Q: What does r2SCAN+rVV10 give for a surface Ni atom (bonded to 4 Si, and to N of the adsorbate; 0.1 Å above the adsorbate-free surface's top heavy atom) beside intact adsorbed benzotriazole on clean (010) face of orthorhombic NiSi (Pnma, shortest axis b) (at a coverage of 0.89/nm²) (remark: the thin slab distorts; the surface is metastable, as it has a lower form)?
A: The smallest bond length d(Ni–Si) is 2.25 Å, the maximum Ni–Si bond length is 2.37 Å and the surface–adsorbate Ni–N bond length is 2.13 Å.